Computed values

When ordered Hg0.5Cd0.5Se0.5Te0.5 (P-4m2, #115) (Pmm2 ordered phase, 33% dissimilar pairs) is calculated with Stillinger-Weber (force field), the volume is 30.8 Å³ per atom. We ran BLYP on the Ru-Pt-Al compound Ru3PtAl4 (R-3m, #166) and found that its density of states within about 0.2 eV of the Fermi level is 0.324 states/eV per atom. We ran SevenNet-l3i5 (machine-learned potential) on the Ta-Mo-Rh compound Ta3Mo2Rh (P4/mmm, #123) (remark: without LO-TO splitting) and found that its highest zone-center phonon is 177 cm⁻¹. When the Ti-Co-Al compound Ti3Co5Al4 (Pmm2, #25) is calculated with PET-OMat-S (machine-learned potential), the volume is 13.1 Å³ per atom. We ran r2SCAN on the Fe-Co-Ni compound Fe5CoNi6 (Immm, #71) and found that its density of states within about 0.4 eV of the Fermi level is 0.589 states/eV per atom, its spin polarisation near the Fermi level is -53.08 % and its largest spin moment on one atom is 3.023 μB. When Cr2MnSiSe6 (R3, #146) (+2% equibiaxial strain in (0001)) is calculated with PBEsol, the density of states within about 0.2 eV of the Fermi level is 0.388 states/eV per atom, the spin polarisation near the Fermi level is 54.85 %, the largest spin moment on one atom is 3.561 μB, the energy relative to the unstrained cell is 6.000 meV/atom and the mean in-plane stress, positive in tension is 2.450 GPa. When the Co-Au-Al compound CoAu2Al2 (I4/mmm, #139) is calculated with AM05, the density of states within about 0.2 eV of the Fermi level is 1.003 states/eV per atom, the spin polarisation near the Fermi level is -63.32 % and the largest spin moment on one atom is 1.646 μB. We ran PBEsol on the Ca-Co compound CaCo5 (P6/mmm, #191) and found that its magnetic moment is 1.29 μB per atom. When KScTe2 (potassium scandium telluride) (R-3m, #166) is calculated with PBEsol, the formation energy is -1.25 eV per atom. When Nb2Mo3Ru3 (Cmmm) is calculated with PET-OMat-S (machine-learned potential), the lowest optical phonon at the zone centre (negative if imaginary) is 56.82 cm⁻¹. We ran LDA on NaCdPbSb (sodium cadmium lead antimonide) (F-43m, #216) and found that its formation energy is -0.06 eV per atom. When CaH2Te2 (P-3m1, #164) is calculated with r²SCAN+rVV10, the hole mass (harmonic mean over directions) is 0.576 m_e, the shear modulus (Hill average) is 5.73 GPa, the Young's modulus (Hill average) is 15.17 GPa, the elastic constant C11 is 27.01 GPa and the elastic constant C12 is 18.59 GPa. We ran PBEsol+DMFT on Mg7MnO8 (magnesium manganese oxide) (P4/mmm, #123) (-1% [110] uniaxial strain) and found that its largest lasting moment of a d shell in the paramagnet is 4.814 μB and its largest instantaneous moment of a d shell is 4.832 μB. We ran PET-OMat-S (machine-learned potential) on the Cr-Pt-Pd-Ni compound Cr4PtPdNi2 (Cmmm, #65) (pressurized to 10 GPa) and found that its shear modulus (Hill average) is 117.3 GPa, its Young's modulus (Hill average) is 310.0 GPa, its Poisson's ratio (Hill average) is 0.321, its longitudinal speed of sound in a polycrystal is 6.363 km/s, its transverse speed of sound in a polycrystal is 3.265 km/s and its elastic Debye temperature is 477.9 K. We ran HISS+SOC on Rh2AgGe (rhodium silver germanide) (P4/mmm, #123) (P4/mmm ordered phase, 33% dissimilar pairs) and found that its calculated band gap is 0.00 eV. When CsAgZnSe2 (Cmme) is calculated with vdW-DF3-opt1 (remark: doubtful: it includes the strain energy of another functional's geometry), the formation energy is -0.73 eV per atom. We ran PBEsol on CsCaBiBr6 (P-31m) and found that its formation energy is -1.52 eV per atom. When C10H6I6N2O2 (P-1, #2) is calculated with r²SCAN+D3(BJ) (remark: doubtful), the electron effective mass is 3.71 electron masses. When ordered In0.5Al0.5Sb0.5As0.5 (Pmm2, #25) is calculated with PET-OMat-S (machine-learned potential), the formation energy is -0.21 eV per atom. We ran r²SCAN+D3(BJ) on C4F6 (R-3m, #166) (remark: doubtful) and found that its electron effective mass is 8.45 electron masses. When Fe6Si (iron silicide) (R-3m, #166) (FM spin arrangement) is calculated with r2SCAN, the volume is 11.4 Å³ per atom. We ran rVV10 on HfTeSe4 (P2/m, #10) and found that its volume is 27.5 Å³ per atom. We ran r2SCAN on the Nb-Ru compound NbRu8 (I4/mmm, #139) and found that its density is 11.81 g/cm³, its mean distance to the nearest neighbour is 2.645 Å, its lattice constant a is 8.157 Å, its lattice constant c is 3.811 Å and its mean distance from the Ru site to its 12 nearest neighbours is 2.706 Å. We ran PBEsol on WRh3 (I4/mmm) and found that its bulk modulus is 317 GPa. We ran PBEsol on ordered Mg0.25Hg0.75Se0.5Te0.5 (Cmmm, #65) and found that its lowest optical phonon at the zone centre (negative if imaginary) is -68.54 cm⁻¹, its reflectance at 589 nm is 49.34 %, its refractive index at 589 nm is 4.292, its extinction coefficient at 589 nm is 2.425, its refractive index at 193 nm is 1.181 and its extinction coefficient at 193 nm is 1.620. We ran r²SCAN+SOC on Mo4VN4 (molybdenum vanadium nitride) (I4/m, #87) and found that its density of states within about 0.2 eV of the Fermi level is 0.386 states/eV per atom. When the Sc-Zr-In compound ScZr2In3 (Cmmm, #65) (-3.6% biaxial strain in (010), no Poisson relaxation) is calculated with r2SCAN, the mean distance to the nearest neighbour is 3.024 Å, the shortest distance from Sc to its first shell of neighbours is 3.024 Å and the longest distance from Sc to its first shell of neighbours is 3.106 Å. When HfOS (P2_13, #198) (+1.5% [001] uniaxial strain) is calculated with PBEsol, the lowest optical phonon at the zone centre (negative if imaginary) is 102.1 cm⁻¹, the mean electronic relative permittivity is 7.320 and the long-wavelength refractive index (mean over directions) is 2.705. When C5H6N2O4 (P-1, #2) is calculated with HSE06+D3, the calculated band gap is 4.96 eV. We ran rVV10 on C10H12N2Te4 (P-1) and found that its density is 2.847 g/cm³, its mean distance to the nearest neighbour is 1.265 Å, its lattice constant a is 5.779 Å, its lattice constant b is 8.480 Å, its lattice constant c is 9.057 Å and its mean distance from the Te site to its first shell of neighbours is 2.151 Å. When Rb2LiMnH6 (rubidium lithium manganese hydride) (P-3m1, #164) is calculated with HSE06, the largest spin moment on one atom is 1.746 μB. We ran HSE06+D3 on C14H24Ge2 (C2/m) (remark: doubtful) and found that its electron effective mass is 2.39 electron masses.